Simulation summary

Calculations on a Si dangling bond (backed by three O) with P in place of the Si near the interface of SiO2 on Si(110) (at a depth of 4.3 Å in amorphous SiO2 from interface 2) with HISS (remark: one site in one model; shallow levels aren't counted) yield a stable charge state throughout the Si band gap of 0.00 e.